Crystal; Space group; Theory; Result
BaCaS2; R-3m; r2SCAN+rVV10; "stiffness coefficient c11 89.9 GPa; stiffness coefficient c12 29.6 GPa; stiffness coefficient c13 37.1 GPa; stiffness coefficient c33 92.4 GPa; stiffness coefficient c44 41.7 GPa; stiffness coefficient c14 10.9 GPa"
triclinic Ti₃Fe₅O₁₂; P1; r2SCAN+U; "stiffness coefficient c11 309 GPa; stiffness coefficient c12 124 GPa; stiffness coefficient c13 150 GPa; stiffness coefficient c22 260 GPa; stiffness coefficient c23 147 GPa; stiffness coefficient c33 301 GPa"
hexagonal InAuYb; P-62m; r2SCAN meta-GGA; "stiffness coefficient c11 115 GPa; stiffness coefficient c12 54.0 GPa; stiffness coefficient c13 63.1 GPa; stiffness coefficient c33 82.8 GPa; stiffness coefficient c44 41.0 GPa"
orthorhombic GaCu₃Ca₂Sr₂O₉; Ima2; r2SCAN meta-GGA; "stiffness coefficient c11 180 GPa; stiffness coefficient c12 73.1 GPa; stiffness coefficient c13 69.1 GPa; stiffness coefficient c22 251 GPa; stiffness coefficient c23 84.9 GPa; stiffness coefficient c33 271 GPa"